Simulation summary

compound	space group	system	theory	remark	isotropic ²⁹Si hyperfine coupling a [MHz]	axial ²⁹Si hyperfine coupling b (A∥ = a + 2b) [MHz]
diamond cubic Si	Fd-3m	As on Si's site next to interstitial N, charge +1, spin 1/2, about C1 symmetry, nucleus: Si with 1 N at 1.74 Å and 3 Si at 2.29 to 2.63 Å, with the most spin	DD-PBE0 on HSE06 geometries	this charge is never the stable one; the isotropic part lacks core polarization	-145	-44.5